When 4H-SiC in P6_3mc (relaxed from P63mc polymorph 2) is calculated with revPBE+D3(BJ) (remark: doubtful: it includes the strain energy of another functional's geometry), the relative energy vs. the R3m polymorph is -0.16 meV atom⁻¹.